First-principles data

HSE06@PBE run on Mg2InAl3O8 in Cm, -2.4% biaxial strain in the (100) plane finished: computed minimum vertical band gap = 5.087 eV
PBE0@PBE run on LaTaO₄ in I-4m2, #119, on the lattice of YTaO4 finished: computed minimum vertical band gap = 5.296 eV
revTPSS run on BaPbO₂ in Pma2, #28, +3% uniaxial strain along [100] finished: computed minimum vertical band gap = 1.551 eV
HSE06@PBE run on YGaN2 in P-4m2, +0.75% uniaxial strain along [001] finished: computed minimum vertical band gap = 2.789 eV